Simulation summary

Task: estimate the DD-PBE0 on HSE06 geometries result for Ga on Al's site next to Mg on Al's site in wurtzite AlN (P63mc) (charge 0, spin 1/2, about Cs symmetry, nucleus: Al with 4 N at 1.87 to 1.90 Å, 1.9 Å from the atom with the most spin, mean of 2 alike).
Answer: quadrupole coupling constant CQ(²⁷Al) 5.42 MHz and Voronoi spin population of the atom -0.004 electrons

Task: estimate the r2SCAN on HSE06 geometries result for the C_Al–Mg_Al pair in sapphire (Al2O3) (charge -1, spin 1/2, about C1 symmetry, nucleus: Al with 6 O at 1.83 to 2.08 Å, 3.14 Å from the atom with the most spin).
Answer: quadrupole coupling constant CQ(²⁷Al) 4.32 MHz and Voronoi spin population of the atom 0.006 electrons

Task: estimate the HSE06 hybrid DFT result for Al on Zr's site next to F on O's site in monoclinic ZrO2 (P21/c) (charge +1, spin 1/2, on the O site with 3 Zr at a mean 2.09 Å, about C1 symmetry, nucleus: Al with 5 O at 1.85 to 1.98 Å, part of the defect, 2.93 Å from the atom with the most spin) (remark: a lower, rearranged state exists).
Answer: quadrupole coupling constant CQ(²⁷Al) 10.2 MHz, EFG asymmetry (Vxx − Vyy)/Vzz 0.10, Voronoi spin population of the atom -0.004 electrons, l = 0 projected spin population in the atom's PAW sphere -0.001 electrons, Np↑ − Np↓ in the atom's PAW sphere -0.001 electrons and d-projected spin magnetization within the atom's PAW sphere -0.001 electrons

Q: What does HSE06 hybrid DFT give for Al on Zn's site next to Cu on Zn's site in wurtzite ZnO (P63mc) (charge +1, spin 1/2, about Cs symmetry, nucleus: Al with 4 O at 1.77 to 1.79 Å, part of the defect, 3.28 Å from the atom with the most spin)?
A: The quadrupole coupling constant CQ(²⁷Al) is -0.57 MHz and the Voronoi spin population of the atom is 0.000 electrons.